We ran r2SCAN+rVV10 on N2 adsorbed on bare Ru(0001) (coverage 0.99 per nm², intact) and found that its net Bader charge of the adsorbate is -0.23 e and its work function change upon adsorption is 0.01 eV.
We ran r2SCAN+rVV10 on Hf(NMe2)4 adsorbed on bare Ni(111) (coverage 1.20 per nm², intact) and found that its net Bader charge of the adsorbate is 0.07 e, its work function change upon adsorption is -1.45 eV and its magnitude of the net Hirshfeld spin moment on the adsorbate is 0.01 μB.
We ran r2SCAN+rVV10 on tBuCOOH adsorbed on α-cristobalite SiO2(101) with 2.4 OSiMe3 and 2.4 OH per nm² (coverage 0.61 per nm², intact) (remark: one of several forms of this termination; at best metastable, as a reacted form is lower in r2SCAN+rVV10) and found that its net Bader charge of the adsorbate is -0.01 e and its change in vacuum level on adsorption is -0.14 eV.
We ran r2SCAN+rVV10 on tricarbonyl(1,3-cyclohexadiene)ruthenium adsorbed on bare TiN(100) (coverage 0.86 per nm², intact) and found that its net Bader charge of the adsorbate is -1.12 e and its work function change upon adsorption is 0.28 eV.
When Zr(NEtMe)4 adsorbed on bare bixbyite Y2O3(111) (coverage 0.52 per nm², intact) is calculated with r2SCAN+rVV10, the net Bader charge of the adsorbate is -0.14 e and the change in vacuum level on adsorption is -0.20 eV.
We ran rev-vdW-DF2 on SiF2I adsorbed on Co/Si-terminated CoSi2(110) (remark: some starts fell apart, so it may be short-lived) and found that its net Bader charge of the adsorbate is -0.06 e, its ΔWF on adsorption, 1.21 nm² per adsorbate is 0.30 eV and its highest harmonic vibrational frequency of the adsorbate is 848 cm^-1.
We ran rev-vdW-DF2 on Mo(CH3NCH2) on Si-terminated tetragonal MoSi2(112) and found that its net Bader charge of the adsorbate is -0.48 e, its ΔWF on adsorption, 1.24 nm² per adsorbate is -0.55 eV and its highest harmonic vibrational frequency of the adsorbate is 3049 cm^-1.
We ran r2SCAN+rVV10 on SiCl4 adsorbed on bare W(110) (coverage 0.88 per nm², intact) (remark: at best metastable, as a reacted form is lower in r2SCAN+rVV10) and found that its net Bader charge of the adsorbate is -0.13 e and its work function change upon adsorption is -0.96 eV.
When MoN adsorbed on Mo(110) is calculated with rev-vdW-DF2, the net Bader charge of the adsorbate is -0.95 e, the ΔWF on adsorption, 1.12 nm² per adsorbate is -0.38 eV and the highest harmonic vibrational frequency of the adsorbate is 503 cm^-1.
We ran r2SCAN+rVV10 on NbCl5 on the Si(100)-(2×1):Cl surface, one Cl on every dimer atom (coverage 0.85 per nm², intact) and found that its net Bader charge of the adsorbate is -0.01 e and its change in vacuum level on adsorption is -0.04 eV.
When (3-dimethylaminopropyl)dimethylindium adsorbed on bare wurtzite ZnO(10-10) (coverage 0.75 per nm², intact) is calculated with r2SCAN+rVV10 (remark: partly dissociated, with a bond stretched by over 18%), the net Bader charge of the adsorbate is 0.11 e and the change in vacuum level on adsorption is -0.78 eV.
We ran r2SCAN+rVV10 on SiH3(NEt2) adsorbed on Si0.5Ge0.5(100)-(2×1), with one H on each dimer atom (coverage 0.82 per nm², intact) (remark: one random arrangement of the alloy) and found that its net Bader charge of the adsorbate is -0.02 e and its change in vacuum level on adsorption is -0.25 eV.
We ran rev-vdW-DF2 on atomic H adsorbed on Ir(111) precovered with 2.5 (MeCp) per nm² (1.61 nm² cell) and found that its net Bader charge of the adsorbate is -0.13 e, its adsorption-induced work function change is 0.04 eV and its highest harmonic vibrational frequency of the adsorbate is 2088 cm^-1.
When CH3CH(C)CH3/γ-TiAl(110) (Al-terminated) is calculated with rev-vdW-DF2, the net Bader charge of the adsorbate is -1.84 e, the ΔWF on adsorption, 1.37 nm² per adsorbate is -0.28 eV and the highest harmonic vibrational frequency of the adsorbate is 3000 cm^-1.
We ran r2SCAN+rVV10 on Al(NMe2)3 adsorbed on a free monolayer of MoS2 (coverage 0.72 per nm², intact) and found that its net Bader charge of the adsorbate is 0.06 e and its change in vacuum level on adsorption is -0.24 eV.
When acetic acid adsorbed on hydroxylated hexagonal La2O3(0001), with 10.0 OH per nm² (coverage 0.83 per nm², intact) is calculated with r2SCAN+rVV10 (remark: one of several forms of this termination; the surface is metastable, as it has a lower form; at best metastable, as a reacted form is lower in r2SCAN+rVV10; a bond of the surface opens), the net Bader charge of the adsorbate is -0.29 e and the change in vacuum level on adsorption is 0.35 eV.
When ScCp adsorbed on Sc/Si-terminated ScSi(010) (axes c < a < b) is calculated with rev-vdW-DF2 (remark: the program warned about an electronic state), the net Bader charge of the adsorbate is 0.05 e, the ΔWF on adsorption, 1.16 nm² per adsorbate is 0.10 eV and the highest harmonic vibrational frequency of the adsorbate is 3135 cm^-1.
When HBr adsorbed on fluorinated anatase TiO2(101), with 5.2 terminal F and 5.2 bridging F per nm² (coverage 0.86 per nm², intact) is calculated with r2SCAN+rVV10, the net Bader charge of the adsorbate is 0.03 e and the change in vacuum level on adsorption is 0.05 eV.
We ran rev-vdW-DF2 on Mo(HCl)(NH)(ads) on β-Mo2N(001) (Mo/N-term.) (remark: some starts fell apart, so it may be short-lived) and found that its net Bader charge of the adsorbate is -0.28 e, its ΔWF on adsorption, 1.08 nm² per adsorbate is -0.81 eV and its highest harmonic vibrational frequency of the adsorbate is 3378 cm^-1.
We ran r2SCAN+rVV10 on H2O adsorbed on GaN(0001), with NH2 on three in four of the top Ga atoms and NH3 on the rest (coverage 0.95 per nm², intact) (remark: the slab has an unscreened polarization field) and found that its net Bader charge of the adsorbate is -0.05 e and its change in vacuum level on adsorption is 0.06 eV.
We ran r2SCAN+rVV10 on Sb(OEt)3 adsorbed on bare Cu(111) (coverage 0.67 per nm², intact) (remark: partly dissociated, with a bond stretched by over 18%) and found that its net Bader charge of the adsorbate is -0.67 e and its work function change upon adsorption is -0.91 eV.
We ran r2SCAN+rVV10 on N2 on the bare cobalt (0001) surface (coverage 1.19 per nm², intact) and found that its net Bader charge of the adsorbate is -0.24 e, its work function change upon adsorption is -0.02 eV and its magnitude of the net Hirshfeld spin moment on the adsorbate is 0.12 μB.
When adsorbed HF on clean Pnma NiSi(010), with b the shortest cell edge (coverage 0.89 per nm², intact) is calculated with r2SCAN+rVV10 (remark: the thin slab distorts; the surface is metastable, as it has a lower form; at best metastable, as a reacted form is lower in r2SCAN+rVV10), the net Bader charge of the adsorbate is -0.07 e and the work function change upon adsorption is 0.04 eV.
We ran rev-vdW-DF2 on N adatom on Rh(111) precovered with 7.9 NH per nm² (1.01 nm² cell) and found that its net Bader charge of the adsorbate is -0.68 e, its adsorption-induced work function change is 0.20 eV and its highest harmonic vibrational frequency of the adsorbate is 583 cm^-1.
When Al(C2H5)F adsorbed on the Al/Ir termination of IrAl(110) is calculated with rev-vdW-DF2, the net Bader charge of the adsorbate is 0.49 e, the ΔWF on adsorption, 1.02 nm² per adsorbate is -0.17 eV and the highest harmonic vibrational frequency of the adsorbate is 2974 cm^-1.
When Cr(CO)6 adsorbed on the clean α-Al2O3(0001) surface (coverage 0.73 per nm², intact) is calculated with r2SCAN+rVV10, the net Bader charge of the adsorbate is -0.04 e and the change in vacuum level on adsorption is -1.32 eV.
When SiH2Cl adsorbed on Ru/Si-terminated CsCl-type RuSi(110) is calculated with rev-vdW-DF2, the net Bader charge of the adsorbate is 0.05 e, the ΔWF on adsorption, 0.97 nm² per adsorbate is 0.19 eV and the highest harmonic vibrational frequency of the adsorbate is 2122 cm^-1.
When MeOH adsorbed on fluorinated β-Ga2O3(010), with 2.9 terminal F and 8.7 bridging F per nm² (coverage 0.73 per nm², intact) is calculated with r2SCAN+rVV10 (remark: the surface is metastable, as it has a lower form), the net Bader charge of the adsorbate is 0.11 e and the change in vacuum level on adsorption is -0.58 eV.
When Co(EtCp)2 adsorbed on Al/Co-terminated CoAl(110) precovered with 1.9 CH3CH(CH2)CH3 per nm² (1.6 nm² cell) is calculated with rev-vdW-DF2 (remark: the program warned about an electronic state), the net Bader charge of the adsorbate is -0.26 e, the adsorption-induced work function change is -0.69 eV and the highest harmonic vibrational frequency of the adsorbate is 3148 cm^-1.
We ran rev-vdW-DF2 on SiH4 adsorbed on the Cl-precovered (8.5 nm⁻²), Co/Si-terminated CoSi(100) surface (1.17 nm² cell) (remark: the surface itself rearranges) and found that its net Bader charge of the adsorbate is 0.01 e, its adsorption-induced work function change is -0.01 eV and its highest harmonic vibrational frequency of the adsorbate is 2181 cm^-1.
When AlMe2Cl adsorbed on bare Re(0001) (coverage 0.95 per nm², intact) is calculated with r2SCAN+rVV10 (remark: at best metastable, as a reacted form is lower in r2SCAN+rVV10), the net Bader charge of the adsorbate is 0.21 e and the work function change upon adsorption is -0.42 eV.
We ran rev-vdW-DF2 on Al(C2H5)3 adsorbed on Al/Ni-terminated NiAl(110) precovered with 1.8 (Cp) per nm² (1.64 nm² cell) and found that its net Bader charge of the adsorbate is -0.24 e, its adsorption-induced work function change is 0.10 eV and its highest harmonic vibrational frequency of the adsorbate is 2982 cm^-1.